Calculated properties

Ag8ScAl7O16 [P1] / r²SCAN / crystal density 5.38 g/cm3 / formation energy with respect to competing phases 108 meV atom⁻¹ / cohesive energy per atom 5.16 eV per atom
AgGaTeSe [Cc], (221) surface / r2SCAN+rVV10 / specific surface energy 0.5 J/m2
ScMoO4 (scandium molybdenum oxide) [P-1] / HSE06 / theoretical lowest direct bandgap 1.91 eV / theoretical band-gap energy (incl. SOC) 1.91 eV
Ti5GaSb2 (titanium gallium antimonide) [I4/mcm] / r²SCAN / volume per atom 18 Å3/atom